Compound & Symmetry & Theory & ΔH$_f$ [eV per atom] \\
\hline
Ga$_2$InBP$_4$ & R3m & HSE06 & -0.19 \\